Q: What does PBEsol on HSE06 geometries give for the strontium–silicon complex (Sr(Hf)–Si(Hf)) in HfZrO₄ in Pc, monoclinic (polar orthorhombic phase, Hf and Zr in alternate (001) planes, charge -1, spin 1/2, about C1 symmetry, nucleus: O with 1 O at 2.07 Å, 1 Hf at 2.14 Å and 2 Zr at 2.15 to 2.27 Å, with the most spin) (remark: this charge is never the stable one)?
A: The isotropic part of the ¹⁷O hyperfine tensor is -54.3 MHz, the ¹⁷O anisotropic hfi parameter (A∥ − a)/2 is -78.7 MHz, the ¹⁷O NQCC is -7.68 MHz and the ∫(ρ↑ − ρ↓) dV over the atom's Voronoi cell is 0.504 electrons.

Q: What does PBEsol on HSE06 geometries give for the scandium–scandium complex (Sc(Mg)–Sc(Mg)) in MgO (charge +1, spin 1/2, about D2h symmetry, nucleus: O with 5 Mg at 2.09 to 2.13 Å and 1 Sc at 2.17 Å, 2.17 Å from the atom with the most spin, mean of 4 alike)?
A: The isotropic part of the ¹⁷O hyperfine tensor is 0.90 MHz, the ¹⁷O anisotropic hfi parameter (A∥ − a)/2 is -2.08 MHz, the ¹⁷O NQCC is -0.37 MHz and the ∫(ρ↑ − ρ↓) dV over the atom's Voronoi cell is 0.018 electrons.

Q: What does DFT-HSE06 give for aluminum-site gold (Au(Al)) in α-Al₂O₃ in R3̄c, rhombohedral (charge +1, spin 1/2, about C1 symmetry, nucleus: O with 3 Al at 1.91 to 2.08 Å and 1 Au at 2.01 Å, 2.01 Å from the atom with the most spin)?
A: The isotropic part of the ¹⁷O hyperfine tensor is -15.7 MHz, the ¹⁷O anisotropic hfi parameter (A∥ − a)/2 is -6.96 MHz, the ¹⁷O NQCC is -6.92 MHz, the quadrupole asymmetry parameter is 0.51, the ∫(ρ↑ − ρ↓) dV over the atom's Voronoi cell is 0.035 electrons and the s-orbital spin population in the atom's PAW sphere is 0.002 electrons.

Q: What does DD-PBE0 on HSE06 geometries give for zirconium-site technetium (Tc(Zr)) in m-ZrO₂ (charge +1, spin 1, about C1 symmetry, nucleus: O with 1 Tc at 1.97 Å and 2 Zr at 2.13 to 2.17 Å, 1.97 Å from the atom with the most spin)?
A: The isotropic part of the ¹⁷O hyperfine tensor is -1.81 MHz, the ¹⁷O anisotropic hfi parameter (A∥ − a)/2 is -6.38 MHz, the ¹⁷O NQCC is -4.97 MHz and the ∫(ρ↑ − ρ↓) dV over the atom's Voronoi cell is 0.113 electrons.